Simulation summary

fluorinated wurtzite ZnO(101̄0) with 11.9 F/nm², ligand transfer F* + AlF(CH3)2 → CH3* + AlF2(CH3), which hands CH3 to a top Zn atom (originally bonded to 4 F and 1 O), cell area 1.34 nm² by r²SCAN+rVV10 (remark: this method missed its lab check on barriers; a higher saddle may lie on the way; the surface is metastable, as it has a lower form) -> ΔE‡ relative to the adsorbed state 0.51 eV, saddle-point energy relative to the separated reactants -1.34 eV, activation energy of the reverse reaction, measured from the adsorbed products 0.97 eV
polar orthorhombic (Pca21) ZrO2 with Y on 6.25% of the cation sites and Cl on 3.12% of the anion sites, stress-free, one quasi-random Zr30Y2O62Cl2 cell, single domain, axis 1 the long one and 3 along the polarization as counted from fluorite by r²SCAN+rVV10 (remark: not checked against measurements) -> stiffness matrix element C11 353 GPa, stiffness matrix element C22 349 GPa, stiffness matrix element C33 335 GPa, stiffness matrix element C23 112 GPa, stiffness matrix element C13 98 GPa, stiffness matrix element C12 138 GPa
the reaction 5 TaI5(g) + 3 N2H4(g) → Ta5N6(s) + 6 H2(g) + 25/2 I2(g) by RPBE//rev-vdW-DF2 (remark: this method missed its lab check, putting depositions too far uphill) -> ΔE_elec of reaction 5.25 eV, reaction free energy ΔG(T = 200 °C, p_i = 1 bar for each gas) -1.96 eV, reaction free energy ΔG(T = 300 °C, p_i = 1 bar for each gas) -3.10 eV, reaction free energy ΔG(T = 400 °C, p_i = 1 bar for each gas) -4.24 eV
rutile SnO2 (P42/mnm), Mo on Sn's site, net spin 1 μB at charge +1 and 2 μB at charge 0 by DD-r²SCAN + one-dimensional multiphonon theory with HSE06 coupling (remark: other routes probably dominate; such values missed their lab check badly, and real capture can be far faster) -> σ_n(T = 300 K) for direct multiphonon capture of an electron at a defect of charge +1 4.6e-20 cm²
CH₃* → CH₂* + H* reaction on CH₃-precovered (7.7 CH₃/nm²) CoAl(110) with Al/Co termination, A = 0.91 nm² by RPBE//rev-vdW-DF2 -> reverse activation energy relative to the separately adsorbed products 0.36 eV, TS energy shift, covered minus clean surface, gas-referenced 1.21 eV
2H-tungsten disulphide, Mo_W–Hᵢ pair, 2H stacking, cell parameters taken from experiment, defect charge +1 by r2SCAN (remark: such values missed their lab check, which had only other elements) -> initial-state chemical shift of the tungsten 4f binding energy for one atom 4.0 Å from the centre of the defect, referenced to the perfect lattice 0.78 eV, average initial-state S 2p core-level shift (CLS, binding-energy scale) from pristine bulk for 2 atoms in the shell 4.5 Å from the defect center, lower in value of the shell's 2 environments 0.34 eV, initial-state ΔE_B(S 2p) w.r.t. perfect crystal (one atom at r = 4.5 Å from defect center, higher-valued of 2 site types at this r) 0.55 eV
amorphous Ga-Zn oxide (Ga:Zn = 5:1), Ga atom (bonded to 5 O; 3.51 Å from the defect) at an O vacancy holding one H (charge -1; as H on metal; the missing O was bonded to 3 Ga; nearest metals Ga at 1.6 Å, Ga at 1.7 Å, Ga at 2.1 Å, Ga at 3.2 Å and Ga at 3.6 Å) by r2SCAN (remark: not checked against measurements; a learned potential made the glass; metals trap two of the electrons; without the cell's charged background, about 0.2 eV higher per unit of positive charge; with the core hole its sign may differ) -> Ga 1s binding energy shift in the initial-state approximation, relative to the Ga mean in the pristine film -0.33 eV, initial-state Ga 1s core-level binding energy shift relative to the same atom in the defect-free structure 0.00 eV
clean (0001) surface of cobalt, C atom (bonded to H and 2 C, and to Co of the surface; one of 4 alike) of intact adsorbed CoCp2, 1.19 nm⁻² coverage by r²SCAN ΔSCF on r²SCAN+rVV10 geometries (remark: not checked against measurements; partly dissociated, with a bond stretched by over 18%; at best metastable, as a reacted form is lower) -> C 1s BE shift from C with 4 bonded H neighbors in CH₄ vapor (WF of the adsorbate-free surface added) -1.99 eV, carbon 1s chemical shift (initial-state part, relative to carbon bonded to 4 H in CH₄ vapour, after adding the work function of the surface without adsorbates) 2.25 eV, final-state (FS) term of the C 1s CLS (ref. C bound to 4 H in CH₄ gas, adsorbate-free surface WF added) -4.24 eV
amorphous In-Zn oxide (In:Zn = 2:1), O atom (bonded to 3 In and 1 Zn; 3.17 Å from the defect) at interstitial H (charge +1; as a hydroxyl; nearest metals In at 2.6 Å, Zn at 2.6 Å, In at 2.7 Å, In at 2.7 Å and In at 3.0 Å) by r2SCAN (remark: such values missed their lab check; a learned potential made the glass; includes a lasting rearrangement of the glass) -> electric quadrupole coupling constant C_Q of the O-17 nucleus 2.43 MHz, EFG tensor asymmetry 0.73
AlN(0001) slab with three F adatoms per four first-layer Al atoms, C atom (bonded to H, N and C; C-N 1.35 Å, C-C 1.38 Å) of intact adsorbed pyridine, 1.00 nm⁻² coverage by r²SCAN ΔSCF on r²SCAN+rVV10 geometries (remark: not checked against measurements; the slab has an unscreened polarization field; a bond of the surface opens) -> CLS of C 1s relative to C bonded to H, N and C in gaseous pyridine (C5H5N) 0.15 eV, initial-state part of the C 1s shift (relative to C bonded to H, N and C in gaseous pyridine) 1.41 eV, final-state (screening) part of the C 1s shift (relative to C bonded to H, N and C in gaseous pyridine) -1.26 eV
clean GaN(101̄0), reaction H2O → OH* + H* (dissociative adsorption), surface supercell of 0.99 nm² by r²SCAN+rVV10 -> d(H-N) of the new bond, product 1.03 Å, d(O-Ga) of the new bond, product 1.84 Å
the gas-phase protolysis Mo(N(CH3)2)4 + N2H4 → Mo(N(CH3)2)3(NH2NH) + HN(CH3)2 by transition-state theory with Eckart tunneling on PW6B95-D3(BJ)//ωB97X-D3(BJ) (remark: the same calculation in ωB97M-V missed its lab check on rates) -> log10 of the high-pressure-limit rate constant (cm³ molecule⁻¹ s⁻¹) at 100 °C -21.6, log10 of the high-pressure-limit rate constant (cm³ molecule⁻¹ s⁻¹) at 200 °C -20.2, log10 of the high-pressure-limit rate constant (cm³ molecule⁻¹ s⁻¹) at 300 °C -19.2, log10 of the high-pressure-limit rate constant (cm³ molecule⁻¹ s⁻¹) at 400 °C -18.4